Q: What does r2SCAN+rVV10 give for monoclinic Ga2ZrBr4Cl2 (C2/m)?
A: The splitting of the top two valence bands is 0.33 eV.